| crystal | system | functional | deformation energy of the surface [eV] | deformation energy of the adsorbate [eV] | interaction energy of the deformed adsorbate and surface [eV] | nonlocal dispersion term of the adsorption energy [eV] |
|---|---|---|---|---|---|---|
| GeMe4 adsorbed on α-cristobalite SiO2(101) with 4.9 single silanols per nm² | molecular adsorption, coverage 0.61 nm⁻² | r2SCAN+rVV10 | 0.05 | 0.01 | -0.50 | -0.27 |